Task: estimate the RPBE result for a Si dangling bond (backed by two Si and one Ge, a centre of the Pb family) near the interface of SiO2/Si0.75Ge0.25(001) interface with the Si0.75Ge0.25 strained to Si (0.9 Å into the Si0.75Ge0.25 from interface 1, total charge 0, reaction: Si-H + HF → Si-F + H2) (remark: one path at one site in one model; not checked against measurements).
Answer: energy of the initial state relative to the neutral passivated site alone and HF in the gas 0.15 eV, energy of the transition state relative to the neutral passivated site alone and HF in the gas 1.56 eV and reaction energy from separated reactants to separated products -0.76 eV

Q: What does DFT (r2SCAN) give for an As dangling bond (backed by one Al, one Ga and one In) near the interface of Al2O3 on As-terminated In0.5Ga0.5As(001) (1.0 Å into the In0.5Ga0.5As from interface 2, the lower As-terminated (001) face of In0.5Ga0.5As against Al2O3, total charge 0, reaction: As-H + HF → As-F + H2) (remark: one path at one site in one model; an end point may not be fully relaxed; the path dips below its start; not checked against measurements)?
A: The energy of the initial state relative to the neutral passivated site alone and HF in the gas is -0.12 eV.